compound, space group, case, theory, remark, net magnetic moment μ [μB per atom]
cubic AlCoNiRu, "F-43m, #216", -, WC, -, 0.44
rhombohedral CSiSnTi, "R3m, #160", -, rev-vdW-DF2, -, 0.07
monoclinic CuCrO2 (cuprous chromite), "C2/m, #12", in the unit cell of PdCrO2, PBE, -, 0.00
trigonal S7SeVW3, "P3m1, #156", -, PBE+rVV10L, -, 0.06
CrVS4, P-6m2, "+1.5% biaxial strain in the (0001) plane, other dimensions held", r²SCAN+rVV10, "doubtful: the run may have ended in a false, metastable or unconverged electronic or spin state", 0.47
triclinic Co4GeO8V, "P1, #1", -, r2SCAN, -, 0.79
cubic Cd3Ni, "Pm-3m, #221", in the unit cell of PdCd3, r2SCAN, -, 0.00
rhombohedral Ni3TeO6 (nickel orthotellurate), "R3, #146", -, PBEsol, -, 0.20
orthorhombic Co4Fe2MnNi5, "Pmmm, #47", uniaxial strain ∥ [001]: +3.6%, PBEsol, -, 1.39
Fe2CoNi, P4/mmm, -, r2SCAN, -, 2.21
hexagonal CuInTb, "P-62m, #189", (0001) in-plane biaxial strain of -1.5%, PBEsol, -, 2.03
orthorhombic MnTe (manganese telluride), "Cmcm, #63", (001) in-plane biaxial strain of +3%, PBEsol, -, 0.00